DFT results

GaRhNiLa [#160] | r2SCAN meta-GGA | color coordinate L*: 81 | a* coordinate in CIELAB color space: -3 | b* coordinate in CIELAB colour space: 6 | CIELAB chroma: 7
C17H14Cl2N2O2 [#2] | r2SCAN+rVV10 | average Bader volume per C atom: 9.7 Å3 | average Bader volume per H atom: 5.6 Å3 | average Bader volume per O atom: 16.4 Å3 | average Bader volume per N atom: 13.9 Å3 | average Bader volume per Cl atom: 29.0 Å3